Computed values

r2SCAN gives Mn7SnN2 (P4/mmm) an E_f of -0.32 eV per atom.

r2SCAN predicts that tetragonal PuNiIn5 (No. 123) has an E_f of -0.36 eV per atom.

HSE06 predicts that monoclinic MgPtAu2O4 (No. 12) has an E_f of -0.93 eV per atom.

r2SCAN predicts that tetragonal Y4ThN4 (No. 87) has an E_f of -1.63 eV per atom.

PBEsol gives Ag7Sn (P-6m2) an E_f of -0.02 eV per atom.

r2SCAN gives trigonal Pr2O2Se (praseodymium oxyselenide) (No. 164) an E_f of -3.26 eV per atom.

PBEsol gives tetragonal BaSr8Ca4 (No. 87) an E_f of 0.02 eV per atom.

r2SCAN+rVV10 gives cubic In3AlSb4 (No. 215) an E_f of -0.01 eV per atom.

HSE06+D3 gives tetragonal B2AsP (No. 122) an E_f of -0.34 eV per atom.

r2SCANh predicts that Bi14MoO24 (P1) has an E_f of -1.35 eV per atom.

r2SCAN predicts that Pt2Ge3 (Pnma) has an E_f of -0.41 eV per atom.

r2SCAN predicts that tetragonal MgFeAl5 (No. 123) has an E_f of -0.07 eV per atom.